the aqueous conversion of [VF3(OH)(H2O)2]⁻ (distorted octahedral, triplet) to [VF3(OH)(H2O)]⁻ (trigonal bipyramidal, triplet), balanced by liquid water; ωB97M-V/SMD//B3LYP-D4 with no outer waters (remark: not checked against measurements); standard Gibbs energy change at 25 °C: -3.8 kJ/mol
aqueous conversion of [Mn(H2PO4)(OH)(H2O)4]⁺ (octahedral, quintet, ligand bound by 1 phosphoryl O, protonated at phosphoryl O ×2) to [Mn(HPO4)(H2O)4]⁺ (octahedral, quintet, ligand bound by 2 phosphoryl O, protonated at phosphoryl O), balanced by liquid water; ligand, in any protonation state: phosphate; ωB97M-V/SMD//B3LYP-D4 with no outer waters (remark: not checked against measurements); standard Gibbs energy change at 25 °C: 7.7 kJ/mol
aqueous conversion of [Bi(C3H4N2)2(H2O)6]³⁺ (distorted dodecahedral, singlet, ligand bound by 2 ring N, protonated at ring N ×2) to [Bi(C3H4N2)2(H2O)5]³⁺ (pentagonal bipyramidal, singlet, ligand bound by 2 ring N, protonated at ring N ×2), balanced by liquid water; ligand, in any protonation state: pyrazole; PBE0-D3(BJ)/SMD//B3LYP-D4 with no outer waters (remark: not checked against measurements); standard Gibbs energy change at 25 °C: -8.6 kJ/mol
aqueous conversion of [WO2(C2H2O3)(OH)2]²⁻ (distorted octahedral, singlet, ligand bound by 1 alcohol O and 1 carboxyl O) to [WO3(C2H2O3)]²⁻ (trigonal bipyramidal, singlet, ligand bound by 1 alcohol O and 1 carboxyl O), balanced by liquid water; ligand, in any protonation state: glycolate; LC-ωPBE-D3(BJ)/SMD//B3LYP-D4 with no outer waters (remark: not checked against measurements); standard Gibbs energy change at 25 °C: -12.4 kJ/mol
aqueous conversion of [TiCl4(OH)(H2O)]²⁻ (octahedral, doublet) to [TiCl4(OH)]²⁻ (trigonal bipyramidal, doublet), balanced with H2O(l); LC-ωPBE-D3(BJ)/SMD//B3LYP-D4 with no outer waters (remark: not checked against measurements); standard Gibbs energy change at 25 °C: 2.7 kJ/mol
the aqueous conversion of [Pt(C2O4)(OH)2(H2O)2] (octahedral, singlet, ligand bound by 2 carboxyl O) to [Pt(C2HO4)(OH)3(H2O)2] (octahedral, singlet, ligand bound by 1 carboxyl O, protonated at carboxyl O), balanced by liquid water; ligand, in any protonation state: oxalate; PBE0-D3(BJ)/SMD//B3LYP-D4 with no outer waters (remark: not checked against measurements); standard Gibbs energy change at 25 °C: 29.3 kJ/mol
the aqueous conversion of [Fe(CH2N5)2(H2O)4] (octahedral, quintet, ligand bound by 2 ring N) to [Fe(CH2N5)(CH3N5)(OH)(H2O)3] (octahedral, quintet, ligand bound by 2 ring N, protonated at ring N), balanced by liquid water; ligand, in any protonation state: 5-aminotetrazolate; PBE0-D3(BJ)/SMD//B3LYP-D4 with no outer waters (remark: not checked against measurements); standard Gibbs energy change at 25 °C: 19.6 kJ/mol
aqueous conversion of [Pb(C2H3N3)2(H2O)3]²⁺ (roughly square pyramidal, singlet, ligand bound by 2 ring N, protonated at ring N ×2) to [Pb(C2H3N3)2(H2O)]²⁺ (trigonal pyramidal, singlet, ligand bound by 2 ring N, protonated at ring N ×2), balanced by liquid water; ligand, in any protonation state: 1,2,4-triazole; ωB97M-V/SMD//B3LYP-D4 with no outer waters (remark: not checked against measurements); standard Gibbs energy change at 25 °C: -4.4 kJ/mol
aqueous conversion of [Ce(C6H5O7)(OH)(H2O)4] (square antiprismatic, singlet, ligand bound by 1 alcohol O and 2 carboxyl O, protonated at carboxyl O) to [Ce(C6H5O7)(OH)(H2O)2] (octahedral, singlet, ligand bound by 1 alcohol O and 2 carboxyl O, protonated at carboxyl O), balanced by liquid water; ligand, in any protonation state: citrate; ωB97M-V/SMD//B3LYP-D4 with no outer waters (remark: not checked against measurements); standard Gibbs energy change at 25 °C: 7.9 kJ/mol